compound & symmetry & system & method & 1/τ_POP (holes, pure crystal, 600 K) [per ps] & S (AMSET, p = 10¹⁹ cm⁻³, T = 600 K) [uV/K] \\
\hline
Au2SbAsTe2 & Cc, #9 & temperature: 600, bands: hse06, carriers: holes, doping: 19 & AMSET without the carriers' screening of phonons (r2SCAN's bands fitted to HSE06's, with spin-orbit coupling) & 14.1 & 417 \\
Se5S & C2, #5 & temperature: 600, bands: hse06, carriers: holes, doping: 19 & AMSET without the carriers' screening of phonons (r2SCAN's bands fitted to HSE06's, with spin-orbit coupling) & 41.9 & 504 \\
Y2Sc2Te3Se2S2 & P-1 & temperature: 600, bands: hse06, carriers: holes, doping: 19 & AMSET without the carriers' screening of phonons (r2SCAN's bands fitted to HSE06's, with spin-orbit coupling) & 77.1 & 339 \\
SnAlAuTe4 & I-4, #82 & temperature: 600, bands: hse06, carriers: holes, doping: 19 & AMSET without the carriers' screening of phonons (r2SCAN's bands fitted to HSE06's, with spin-orbit coupling) & 45.5 & 363 \\
Te8S & C2, #5 & temperature: 600, bands: hse06, carriers: holes, doping: 19 & AMSET without the carriers' screening of phonons (r2SCAN's bands fitted to HSE06's, with spin-orbit coupling) & 48.3 & 401 \\
Ag3Au3Sn10P12 & R3m & temperature: 600, bands: hse06, carriers: holes, doping: 19 & AMSET without the carriers' screening of phonons (r2SCAN's bands fitted to HSE06's, with spin-orbit coupling) & 45.4 & 481 \\
Pb4SbP3 & P-3, #147 & temperature: 600, bands: hse06, carriers: holes, doping: 19 & AMSET without the carriers' screening of phonons (r2SCAN's bands fitted to HSE06's, with spin-orbit coupling) & 39.0 & 485 \\